Zr5Fe2Pd (space group I4/mcm); r²SCAN; second-order elastic constant C11: 153 GPa; second-order elastic constant C12: 81.6 GPa; second-order elastic constant C13: 94.7 GPa; second-order elastic constant C33: 143 GPa; second-order elastic constant C44: 24.6 GPa; second-order elastic constant C66: 26.1 GPa
VAs (space group Cmcm); r²SCAN; second-order elastic constant C11: 174 GPa; second-order elastic constant C12: 51.8 GPa; second-order elastic constant C13: 90.3 GPa; second-order elastic constant C22: 141 GPa; second-order elastic constant C23: 90.4 GPa; second-order elastic constant C33: 248 GPa